DFT results

[r2SCAN] ordered Ga₀.₈₇₅Al₀.₁₂₅Sb (110) [F4̄3m, cubic]: r2SCAN E_ads(CH₄, molecular) = -0.08 eV
[r2SCAN] La4Cu2Te3 [Cmc21], (011) surface: E_surf = 0.8 J/m2
[r2SCAN] AlB2-type ThNi₂: formation energy from the elements = -0.4 eV per atom
[HSE06] K4TlVMo2O12 [P-1]: theoretical VBM–CBM gap = 4.0 eV